Calculated properties

| compound | space group | case | functional | remark | result |
|---|---|---|---|---|---|
| rhombohedral perovskite LAO | - | Li interstitial migration, path: the lowest for long-range travel, charge +1 | r²SCAN | rough, as the host's stress is far from linear; depends on the cell's size; not checked against measurements | diffusion barrier at -1.5% volume change under isotropic (hydrostatic) strain 0.764 eV; diffusion barrier at +1.5% volume change under isotropic (hydrostatic) strain 0.658 eV; activation energy for migration under +2% biaxial strain in the (001) plane 0.421 eV |
| wurtzite zinc(II) oxide | - | Ag_Zn-In_Zn associate, charge +1, spin 1/2, about C1 symmetry, nucleus: O with 3 Zn at 1.94 to 1.99 Å and 1 Ag at 2.06 Å, 2.06 Å from the atom with the most spin | HSE06 | - | oxygen-17 hyperfine interaction tensor eigenvalue closest to zero 3.75 MHz; principal component of A(¹⁷O) with the second-largest magnitude 4.01 MHz; ¹⁷O principal hyperfine coupling constant (largest in magnitude) -73.3 MHz; A_iso^core(¹⁷O) 21.9 MHz |
| monoclinic gallium(III) oxide | - | S_O-S_O associate, charge +1, spin 1/2, on the O site with 3 Ga at a mean 1.91 Å and the O site with 3 Ga at a mean 1.91 Å, about Ci symmetry, nucleus: Ga with 4 O at 1.83 to 1.86 Å, 4.77 Å from the atom with the most spin, mean of 2 alike | DD-PBE0 on HSE06 geometries | this charge is never the stable one; the sign means little, as η is near 1 | C_Q(⁶⁹Ga) -14.6 MHz |
| Ge on the Si site near the interface of SiO2 on Si3N4 | - | distance to interface 2 = 0.9 Å, in a-SiO2, nearest neighbors 1 × N, 3 × O | HSE06 | one site in one model | total spin magnetisation in charge state 0 0.00 Bohr magnetons; d(Ge–O), shortest bond of the Ge atom, q = 0 1.742 Å; IAO charge on the germanium atom (q = 0) 1.61 e |
| amorphous In-Ga-Zn oxide (In:Ga:Zn = 1:3:2) | - | O atom (bonded to 1 In and 2 Ga; 2.84 Å from the defect) at an O vacancy holding one H (charge +1; as H on metal; the missing O was bonded to 2 Ga and 2 Zn; nearest metals Zn at 1.7 Å, Ga at 1.9 Å, Ga at 2.3 Å, Zn at 2.4 Å and Ga at 3.4 Å) | LAK on r2SCAN geometries | such values missed their lab check; a learned potential made the glass | ¹⁷O quadrupolar coupling constant C_Q 4.68 MHz |
| bare (11-20) face of 4H-SiC | - | C atom (in C4H12NSi; bonded to 3 H and N; one of 2 alike) of reacted SiMe3(NMe2) (split into C4H12NSi (on C and Si) and CH3 (on Si)), coverage 0.93 × 10¹⁴ cm⁻² | r2SCAN on r2SCAN+rVV10 geometries | other products may be lower | ground-state partial charge on C from Bader analysis 0.19 e; Bader charge on C in the core-hole state, including the charge of the hole -0.82 e; gain in QTAIM electron population of the adsorbate due to the core hole (exaggerates the charge transfer) 0.21; difference between the highest and lowest initial-state C 1s shifts of like atoms 0.12 eV |
| amorphous In-Ga-Zn oxide (In:Ga:Zn = 5:1:3) | - | In atom (neighbours O at 2.04, 2.11, 2.22 and 2.23 Å; H at 1.84 Å; nearest metal In at 3.14 Å; 1.84 Å from the defect) at an O vacancy with one H 2.5 Å away (charge -1; as H on metal; the missing O was bonded to 2 In, 1 Ga and 1 Zn; the metals nearest to the vacant site are In at 1.8 Å, In at 1.9 Å, In at 2.7 Å, In at 3.3 Å and Ga at 3.6 Å) | r2SCAN ΔSCF | not checked against measurements; a learned potential made the glass; it may ionize in a larger cell; metals trap two of the electrons, and in HSE06 such forms are almost never as stable as charge +1; without the cell's charged background, about 0.2 eV higher per unit of positive charge | In 3d chemical shift in binding energy, referenced to the average of all In sites in the defect-free film -0.04 eV |
| interstitial O near the interface of amorphous HfO2 on amorphous In2O3 | - | 1.7 Å into the amorphous HfO2 from interface 2, bonded to 2 In + 1 O at charge +2, bonded to 2 Hf + 1 In at charge -2 | HSE06 | one site in one model; its depth differs with its charge; this method missed its lab check | A_iso(17O) of the atom with the highest spin population, q = +1 -54.0 MHz |
| the gas-phase ligand exchange WH2Cp2 + Al(C2H5)3 → WH(C2H5)Cp2 + AlH(C2H5)2 | - | - | transition-state theory with Eckart tunneling on PW6B95-D3(BJ)//ωB97X-D3(BJ) | not checked against measurements | log10 of the high-pressure-limit rate constant (cm³ molecule⁻¹ s⁻¹) at 100 °C -34.9; log10 of the high-pressure-limit rate constant (cm³ molecule⁻¹ s⁻¹) at 200 °C -30.9; log10 of the high-pressure-limit rate constant (cm³ molecule⁻¹ s⁻¹) at 300 °C -28.3; log10 of the high-pressure-limit rate constant (cm³ molecule⁻¹ s⁻¹) at 400 °C -26.4 |
| La-doped antipolar orthorhombic Pbca HfO2 with 6.25% La on the cation sites and 1.56% charge-compensating O vacancies on the O sites | - | polar-phase (111) in-plane lattice, ε_∥ = +2%, this phase in its lowest-energy epitaxial orientation, single quasirandom Hf30La2O63 supercell | HSE06 on r2SCAN+rVV10 geometries | not checked against measurements | calculated band gap E_g (counting any defect levels) 5.81 eV |
| clean Ru(0001) | - | surface Ru atom (bonded to 9 Ru, and to 2 C of the adsorbate; 0.2 Å above the adsorbate-free surface's top heavy atom; one of 2 alike) beside intact adsorbed dicobalt hexacarbonyl tert-butylacetylene, coverage 0.63 × 10¹⁴ cm⁻² | r2SCAN ΔSCF on r2SCAN+rVV10 geometries | its lab check passed, but had no case like this; partly dissociated, with a bond stretched by over 18% | binding energy of the Ru 3d5/2 photoemission line (zero at the Fermi level, calibrated using one measured line) 279.72 eV; ruthenium 3d5/2 core-electron binding energy shift (ΔCEBE) from the same level in the substrate -0.28 eV; Ru 3d5/2 initial-state shift vs. the substrate line -0.27 eV; relaxation contribution to the Ru 3d5/2 chemical shift with respect to the substrate peak -0.01 eV |
| perovskite-type BaZrO3 in which silicon replaces 1 of the zirconium atoms in 8 formula units | - | stress-free, space group Cm, pseudocubic axes a ≤ b ≤ c | PBEsol on r2SCAN+rVV10 geometries | this method missed its lab check; its symmetry isn't settled | ion-clamped dielectric constant in the a direction 4.89; ε_∞ along b 4.89; cc component of the high-frequency dielectric tensor ε_∞ 4.89 |
| clean p(2×2)-reconstructed Si0.5Ge0.5(100) surface with asymmetric dimers | - | surface Ge atom (bonded to 3 Si, and to B of the adsorbate; 0.4 Å below the adsorbate-free surface's top heavy atom) beside reacted BF3 (split into BF2 (on Ge) and F (on Si)), coverage 0.82 × 10¹⁴ cm⁻² | r2SCAN ΔSCF on r2SCAN+rVV10 geometries | its lab check passed, but had no case like this; one random arrangement of the alloy; a 3p hole stands in for the 3d one; other products may be lower | E_B(Ge 3d5/2) (adsorbate-free surface E_vac = 0, calibrated to one experimental line) 34.06 eV; germanium 3d5/2 core-electron binding energy shift (ΔCEBE) from the same level in the substrate 0.14 eV; Ge 3d5/2 initial-state shift vs. the substrate line -0.05 eV; relaxation contribution to the Ge 3d5/2 chemical shift with respect to the substrate peak 0.19 eV |
| amorphous Si3N4 with 4.3 NH2/nm² and 4.3 NH/nm² | - | loss peak (mostly the antisymmetric N-H stretch of weakly hydrogen-bonded NH2 bonded to Si) in the infrared difference spectrum (after less before, reacting groups only, field normal to the surface, 20 cm-1 line width) of the step N-H* + SiMe3(NMe2) → N-SiMe3* + HNMe2, lateral cell size 1.2 nm² | r2SCAN+rVV10 | such values missed their lab check in r2SCAN+rVV10; one small patch, and a learned potential made the glass; the product may have lower forms | harmonic frequency 3517 cm⁻¹ |
| complex of chlorine with a Si dangling bond (back-bonded to 2 Si + 1 O) in the near-interface region of Al2O3 on Si(001) | - | in the silicon, 0.6 Å away from interface 1 with Al2O3, top (001) face | HISS | one site in one model; shallow levels aren't counted; a lower structure may be missing | charge state stable for all Fermi levels in the Si band gap 0.00 e |
| BN | F-43m | Si on B's site next to Si on B's site, charge +1, spin 1/2, about C2v symmetry, nucleus: N with 4 B at 1.53 to 1.57 Å, 3.92 Å from the atom with the most spin, mean of 2 alike | HSE06 | - | ¹⁴N Fermi contact hyperfine constant 6.81 MHz; dipolar hyperfine coupling T of ¹⁴N (A∥ = A_iso + 2T) 0.31 MHz; ¹⁴N quadrupole coupling constant e²qQ/h -0.27 MHz; asymmetry parameter η 0.49; Voronoi spin population of the atom 0.006 electrons; atomic s spin population ρ_s (PAW sphere) 0.002 electrons |
| HfO2(001) (monoclinic, hydroxylated, bridging OH at 7.6 nm⁻²) | - | Hf atom (in C2H6HfN; bonded to N, and to 4 O of the surface) of the adsorbed product of the step O-H* + (O)2Hf(NMe2)2* → (O)3Hf(NMe2)* + HNMe2 (earlier: Hf(NMe2)4 binds at O-H and loses NMe2 as HNMe2, then the grafted group loses NMe2 as HNMe2 to another O-H), coverage 0.95 × 10¹⁴ cm⁻² | r2SCAN ΔSCF on r2SCAN+rVV10 geometries | its lab check passed, but had no case like this; the product may have lower forms; less sure for a transition metal in a compound | hafnium 4f7/2 core-electron binding energy shift (ΔCEBE) from the same level in the substrate -0.95 eV; Hf 4f7/2 initial-state shift vs. the substrate line -1.19 eV; relaxation contribution to the Hf 4f7/2 chemical shift with respect to the substrate peak 0.24 eV |
| 1L SiGeSeTe (SnS-type, top Si/Se, bottom Ge/Te) | - | uniform switching path, fixed lattice constants | LDA | not checked against measurements; the gap closes away from the polar form, so it's sensitive to the k-mesh | switching barrier E_b 67.97 meV per 4-atom cell |
| Ir(CH2CHCH2)(CO)3 on the (211) surface of iridium precovered with 7.7 oxygen atoms per nm² | - | simulation cell of 1.82 nm² in the surface plane | rev-vdW-DF2 | an adsorbed state may be short-lived; it may split as it lands | q_ads (Bader) 0.07 e; work function change upon adsorption, ΔΦ -0.56 eV; largest harmonic frequency of the adsorbed species 3125 cm⁻¹ |
| reaction Sc(Cp)* → Sc(cyclo[CCHCHCHCH])* + H* on Al/Sc-terminated Al3Sc(111) precovered with 6.9 Sc per nm² | - | simulation cell of 1.16 nm² in the surface plane | harmonic transition-state theory on r2SCAN+rVV10//rev-vdW-DF2 | the same calculation in rev-vdW-DF2 missed its lab check on clean surfaces' barriers; may include the slab's own magnetism; the program warned about an electronic state | log10 k_fwd (s⁻¹) at 200 °C 9.5; log10 k_fwd (s⁻¹) at 300 °C 9.9; log10 k_fwd (s⁻¹) at 400 °C 10.3; lg(k_rev/s⁻¹) at 300 °C, site-normalised, unit coverages 1.2 |
| Si2Cl6* → 2 SiCl3* on Si-terminated NbSi2(10-12) with 5.2 nm⁻² of preadsorbed Br | - | simulation cell of 1.53 nm² in the surface plane | harmonic transition-state theory on r2SCAN+rVV10//rev-vdW-DF2 | the same calculation in rev-vdW-DF2 missed its lab check on clean surfaces' barriers; the surface itself rearranges; the barrier may be too low, as DFT didn't follow the whole path; may be too fast, as any rise to the separated fragments isn't counted | log10 k_fwd (s⁻¹) at 200 °C -4.3; log10 k_fwd (s⁻¹) at 300 °C -1.4; log10 k_fwd (s⁻¹) at 400 °C 0.7 |
| amorphous indium gallium zinc oxide with an atomic ratio of In:Ga:Zn = 5:1:6 | - | O atom (bonded to 3 In and 1 Ga at 1.89 to 2.26 Å), pristine, quenched model 7 | r2SCAN with semicore states | such values missed their lab check; a learned potential made the glass | ¹⁷O quadrupolar coupling constant C_Q -1.81 MHz |
| a shorted capacitor of wurtzite Al0.86B0.14N (0001) between W-ended WN(0001) electrodes | - | 8 cation planes thick, ordered alloy with zigzag chains of the rarer cation, NiAs-type WN strained to fit the film, single domain | PBEsol on r2SCAN+rVV10 geometries | not checked against measurements; the electrode is strained by up to 5.5%; an interface reacted | internal electric field along the film normal (positive along the polarization) 1.7 MV/cm |
| amorphous SiO2 with one OH group per six Si atoms (Si36O75H6 model) | - | reaction Si-OH + CH3OH → Si-OCH3 + H2O of one molecule with one Si-OH bond, at one 1.61 Å bond picked for a low transition state, with the attacked Si bonded to 4 O, and the leaving O to 1 H and 1 Si at an angle of 121° to the bond, with the molecule beside it, before it reacts | r2SCAN+rVV10 | the glass is a bond-switching model | atoms-in-molecules (AIM) charge on the Si undergoing attack 3.25 e; AIM charge on the departing oxygen atom -1.46 e; Bader charge q of the O from the incoming molecule -1.18 e; Bader charge q(H) of the transferred atom 0.62 e |